Calculated properties

α-cristobalite SiO$_2$(101) with a single-silanol density of 4.9 nm⁻², gain peak (mostly the O-H stretch of hydrogen-bonded OH bonded to Si) in the infrared difference spectrum (after less before, reacting groups only, field normal to the surface, 20 cm-1 line width) of the step Hf-O-H* + Hf(NMe2)4 → Hf-O-Hf(NMe2)3* + HNMe2 (earlier: HfCl4 binds at O-H and loses Cl as HCl, then H2O replaces the grafted group's Cl with OH, releasing HCl (three times)), simulation cell of 1.6 nm² | r²SCAN+rVV10 (remark: such values missed their lab check in r2SCAN+rVV10; the product may have lower forms) | ω$_{harm}$: 2211 cm^-1